formula; system; method; remark; shortest Si-Si bond distance [angstrom]; maximum Si–Si bond length [angstrom]; Si–N bond length to the adsorbate [angstrom]
dimerized Si(100) (2×1) with a monolayer of Cl, one on each dimer atom; "surface Si atom (bonded to 3 Si, and to N of the adsorbate; 1.9 Å below the adsorbate-free surface's top heavy atom) beside reacted tBuNH2 (bonded to the surface, from which Cl came loose), coverage 0.85 per nm²"; r²SCAN+rVV10; other products may be lower; 2.37; 2.43; 1.90